[scalar-relativistic r²SCAN] pair of neutral H and Cu atoms in vacuum, different orbitals for different spins, lowest state found: N↑ − N↓ at 0.6 Å separation = 0.00, N↑ − N↓ at 0.7 Å separation = 0.00, N↑ − N↓ at 0.8 Å separation = 0.00, N↑ − N↓ at 0.9 Å separation = 0.00, N↑ − N↓ at 1 Å separation = 0.00, N↑ − N↓ at 1.1 Å separation = 0.00
[scalar-relativistic LDA] pair of neutral Lu and Tl atoms in vacuum, different orbitals for different spins, lowest state found (remark: unlike r2SCAN's): N↑ − N↓ at 0.6 Å separation = 0.00, N↑ − N↓ at 0.8 Å separation = 0.00, N↑ − N↓ at 1.2 Å separation = 2, N↑ − N↓ at 1.3 Å separation = 2, N↑ − N↓ at 1.4 Å separation = 2, N↑ − N↓ at 1.5 Å separation = 2
[scalar-relativistic MP2] pair of neutral K and Rb atoms in vacuum, different orbitals for different spins, lowest state found (remark: unlike r2SCAN's): N↑ − N↓ at 1.1 Å separation = 2
[scalar-relativistic Hartree-Fock] an isolated pair of neutral Ca and Zn atoms, lowest electronic state found, spin-unrestricted (remark: unlike r2SCAN's): N↑ − N↓ at 2.6 Å separation = 2
[scalar-relativistic Hartree-Fock] pair of neutral N and Re atoms in vacuum, different orbitals for different spins, lowest state found (remark: unlike r2SCAN's): N↑ − N↓ at 0.7 Å separation = 2, N↑ − N↓ at 0.8 Å separation = 2, N↑ − N↓ at 1.3 Å separation = 2, N↑ − N↓ at 1.4 Å separation = 2, N↑ − N↓ at 1.5 Å separation = 2
[scalar-relativistic ωB97M-V] pair of neutral Li and Br atoms in vacuum, different orbitals for different spins, lowest state found (remark: unlike r2SCAN's): N↑ − N↓ at 0.1 Å separation = 0.00
[scalar-relativistic Hartree-Fock] pair of neutral Si and P atoms in vacuum, different orbitals for different spins, lowest state found (remark: unlike r2SCAN's): N↑ − N↓ at 0.3 Å separation = 3
[scalar-relativistic CCSD(T)] an isolated pair of neutral H and In atoms, lowest electronic state found, spin-unrestricted (remark: unlike r2SCAN's): N↑ − N↓ at 0.7 Å separation = 0.00, N↑ − N↓ at 0.8 Å separation = 0.00
[scalar-relativistic ωB97M-V] pair of neutral N and Mo atoms in vacuum, different orbitals for different spins, lowest state found (remark: unlike r2SCAN's): N↑ − N↓ at 0.9 Å separation = 1
[scalar-relativistic r²SCAN] pair of neutral Co and Pb atoms in vacuum, different orbitals for different spins, lowest state found (remark: spin-contaminated, so the true ground state's may differ): N↑ − N↓ at 1.8 Å separation = 1, N↑ − N↓ at 2 Å separation = 1, N↑ − N↓ at 2.2 Å separation = 1
[scalar-relativistic r²SCAN] an isolated pair of neutral Sc and La atoms, lowest electronic state found, spin-unrestricted (remark: spin-contaminated, so the true ground state's may differ): N↑ − N↓ at 0.3 Å separation = 0.00
[scalar-relativistic r²SCAN] pair of neutral He and Mn atoms in vacuum, different orbitals for different spins, lowest state found (remark: spin-contaminated, so the true ground state's may differ): N↑ − N↓ at 1.1 Å separation = 3
[scalar-relativistic r²SCAN] pair of neutral Ca and Y atoms in vacuum, different orbitals for different spins, lowest state found: N↑ − N↓ at 1.2 Å separation = 3, N↑ − N↓ at 1.3 Å separation = 3, N↑ − N↓ at 1.4 Å separation = 3, N↑ − N↓ at 1.5 Å separation = 3, N↑ − N↓ at 1.6 Å separation = 3, N↑ − N↓ at 1.8 Å separation = 3
[scalar-relativistic ωB97M-V] pair of neutral Sc and Sn atoms in vacuum, different orbitals for different spins, lowest state found (remark: unlike r2SCAN's): N↑ − N↓ at 0.45 Å separation = 1, N↑ − N↓ at 0.5 Å separation = 1, N↑ − N↓ at 2.4 Å separation = 3
[scalar-relativistic ωB97M-V] homonuclear pair of neutral barium atoms in isolation, different orbitals for different spins, lowest state found (remark: unlike r2SCAN's): N↑ − N↓ at 0.35 Å separation = 2, N↑ − N↓ at 0.4 Å separation = 0.00, N↑ − N↓ at 0.45 Å separation = 0.00, N↑ − N↓ at 0.7 Å separation = 2, N↑ − N↓ at 0.9 Å separation = 0.00, N↑ − N↓ at 1 Å separation = 0.00
[scalar-relativistic CCSD(T)] pair of neutral Ge and Pd atoms in vacuum, different orbitals for different spins, lowest state found (remark: unlike r2SCAN's): N↑ − N↓ at 1.3 Å separation = 0.00
[scalar-relativistic r²SCAN] an isolated pair of neutral Ga and Ag atoms, lowest electronic state found, spin-unrestricted: N↑ − N↓ at 0.3 Å separation = 2, N↑ − N↓ at 0.35 Å separation = 0.00, N↑ − N↓ at 0.4 Å separation = 0.00, N↑ − N↓ at 0.45 Å separation = 0.00, N↑ − N↓ at 0.5 Å separation = 2, N↑ − N↓ at 0.6 Å separation = 2
[scalar-relativistic CCSD(T)] an isolated pair of neutral Co and Zn atoms, lowest electronic state found, spin-unrestricted (remark: unlike r2SCAN's): N↑ − N↓ at 1.4 Å separation = 1
[scalar-relativistic r²SCAN] an isolated pair of neutral Ar and Hg atoms, lowest electronic state found, spin-unrestricted: N↑ − N↓ at 0.3 Å separation = 2, N↑ − N↓ at 0.35 Å separation = 2, N↑ − N↓ at 0.4 Å separation = 2, N↑ − N↓ at 0.45 Å separation = 2, N↑ − N↓ at 0.5 Å separation = 2, N↑ − N↓ at 0.6 Å separation = 2
[scalar-relativistic LDA] pair of neutral As and Ru atoms in vacuum, different orbitals for different spins, lowest state found (remark: unlike r2SCAN's): N↑ − N↓ at 0.8 Å separation = 1, N↑ − N↓ at 0.9 Å separation = 1, N↑ − N↓ at 1 Å separation = 1, N↑ − N↓ at 2 Å separation = 1
[scalar-relativistic ωB97M-V] pair of neutral He and V atoms in vacuum, different orbitals for different spins, lowest state found (remark: unlike r2SCAN's): N↑ − N↓ at 0.2 Å separation = 1, N↑ − N↓ at 0.6 Å separation = 1, N↑ − N↓ at 1.1 Å separation = 3, N↑ − N↓ at 1.2 Å separation = 3, N↑ − N↓ at 1.3 Å separation = 3, N↑ − N↓ at 1.4 Å separation = 3
[scalar-relativistic MP2] pair of neutral Cr and Zn atoms in vacuum, different orbitals for different spins, lowest state found (remark: unlike r2SCAN's): N↑ − N↓ at 1.3 Å separation = 6
[scalar-relativistic r²SCAN] pair of neutral Tc and Pd atoms in vacuum, different orbitals for different spins, lowest state found: N↑ − N↓ at 1.4 Å separation = 1, N↑ − N↓ at 1.5 Å separation = 1, N↑ − N↓ at 1.6 Å separation = 3, N↑ − N↓ at 1.8 Å separation = 5, N↑ − N↓ at 2 Å separation = 5, N↑ − N↓ at 2.2 Å separation = 5
[scalar-relativistic r²SCAN] pair of neutral Co and Rh atoms in vacuum, different orbitals for different spins, lowest state found: N↑ − N↓ at 1.6 Å separation = 4, N↑ − N↓ at 1.8 Å separation = 4, N↑ − N↓ at 2 Å separation = 4
[scalar-relativistic ωB97M-V] pair of neutral H and Sn atoms in vacuum, different orbitals for different spins, lowest state found (remark: unlike r2SCAN's): N↑ − N↓ at 0.8 Å separation = 1
[scalar-relativistic MP2] an isolated pair of neutral B and Mn atoms, lowest electronic state found, spin-unrestricted (remark: unlike r2SCAN's): N↑ − N↓ at 0.6 Å separation = 0.00, N↑ − N↓ at 0.7 Å separation = 0.00, N↑ − N↓ at 1.2 Å separation = 0.00, N↑ − N↓ at 1.3 Å separation = 0.00, N↑ − N↓ at 1.4 Å separation = 0.00
[scalar-relativistic r²SCAN] an isolated pair of neutral Ca and Sr atoms, lowest electronic state found, spin-unrestricted: N↑ − N↓ at 2.2 Å separation = 2, N↑ − N↓ at 2.4 Å separation = 2, N↑ − N↓ at 2.6 Å separation = 2, N↑ − N↓ at 2.8 Å separation = 2, N↑ − N↓ at 3.75 Å separation = 0.00, N↑ − N↓ at 4 Å separation = 0.00
[scalar-relativistic LDA] an isolated pair of neutral Si and Sn atoms, lowest electronic state found, spin-unrestricted (remark: the basis may hold a barely bound electron too tightly; unlike r2SCAN's): N↑ − N↓ at 0.45 Å separation = 0.00
[scalar-relativistic ωB97M-V] pair of neutral Be and Cu atoms in vacuum, different orbitals for different spins, lowest state found (remark: unlike r2SCAN's): N↑ − N↓ at 0.6 Å separation = 1
[scalar-relativistic Hartree-Fock] an isolated pair of neutral Nb and Ag atoms, lowest electronic state found, spin-unrestricted (remark: unlike r2SCAN's): N↑ − N↓ at 0.4 Å separation = 4, N↑ − N↓ at 0.45 Å separation = 4, N↑ − N↓ at 1.3 Å separation = 6, N↑ − N↓ at 1.4 Å separation = 6, N↑ − N↓ at 1.5 Å separation = 6
[scalar-relativistic PBE0] pair of neutral Sb and Ir atoms in vacuum, different orbitals for different spins, lowest state found (remark: unlike r2SCAN's): N↑ − N↓ at 0.6 Å separation = 2
[scalar-relativistic r²SCAN] pair of neutral Ne and Cu atoms in vacuum, different orbitals for different spins, lowest state found: N↑ − N↓ at 0.15 Å separation = 1, N↑ − N↓ at 0.2 Å separation = 1, N↑ − N↓ at 0.25 Å separation = 1, N↑ − N↓ at 0.3 Å separation = 1, N↑ − N↓ at 0.35 Å separation = 1, N↑ − N↓ at 0.4 Å separation = 1